Simulation summary

gaseous Ge(SiH3)2, name: bis(silyl)germanium
functional: ωB97X-D3(BJ)
Hirshfeld charge on the Ge atom: 0.11 e
Hirshfeld charge on each silyl ligand: -0.06 e

gaseous GeFBr2⁻, singlet, anion of: dibromofluorogermyl radical
functional: ωB97X-D3(BJ)
Hirshfeld charge on the Ge atom: 0.09 e
Hirshfeld charge on the F atom: -0.33 e
Hirshfeld charge on each Br atom: -0.38 e

gaseous Ge(dmamp)2⁺, doublet, cation of: bis(1-dimethylamino-2-methyl-2-propoxo)germanium
functional: ωB97X-D3(BJ)
Hirshfeld charge on the Ge atom: 0.45 e
Hirshfeld charge on each 1-dimethylamino-2-methyl-2-propoxo ligand: 0.28 e
Hirshfeld spin population on the Ge atom: 0.53
Hirshfeld spin population on each 1-dimethylamino-2-methyl-2-propoxo ligand: 0.24